{"compound": "Hf₃Si₃N₈", "space_group": "R3, #146", "system": "(0001) in-plane biaxial strain of +3%", "method": "GGA-PBEsol", "directional harmonic mean hole mass ⟨1/m_h*⟩⁻¹ [mₑ]": 1.661, "E_strained − E_unstrained [meV atom⁻¹]": 17.65, "half-trace of the in-plane stress tensor (compression negative) [GPa]": 7.548}
{"compound": "AgCo₄Ni₃", "space_group": "P3m1, #156", "system": "(0001) in-plane biaxial strain of -1.5%", "method": "GGA-PBEsol", "strain perpendicular to the (0001) plane [%]": 0.928}
{"compound": "NiPd₅In₄", "space_group": "C2/m, #12", "system": "keeping the NiAu₅In₄ lattice", "method": "r²SCAN", "mean NN distance [Å]": 2.737, "mean radius of the first coordination shell around the palladium site [Å]": 2.836}
{"compound": "Mg₄ZnSeTe₄", "space_group": "Cm, #8", "system": "(001) in-plane biaxial strain of +2.25%", "method": "HSE", "computed direct gap E_g,dir [eV]": 2.760, "directional harmonic mean hole mass ⟨1/m_h*⟩⁻¹ [mₑ]": 0.424, "E_strained − E_unstrained [meV atom⁻¹]": 5.377, "half-trace of the in-plane stress tensor (compression negative) [GPa]": 1.214}
{"compound": "Nb3W5", "space_group": "Im-3m", "method": "PET-OMat-S (machine-learned potential)", "remark": "without LO-TO splitting", "highest-frequency Γ mode without LO–TO splitting [1/cm]": 258}
{"compound": "FeS₆F₂", "space_group": "P1̄, #2", "system": "treated as non-magnetic", "method": "DFT-LDA", "computed band gap E_g [eV]": 0.0}
{"compound": "InAl₂P₃", "space_group": "Imm2, #44", "method": "GFN1-xTB (tight binding)", "V/N [Å3/atom]": 23}
{"compound": "MoWPt₄", "space_group": "C2/m, #12", "method": "EAM (force field)", "V/N [Å3/atom]": 16}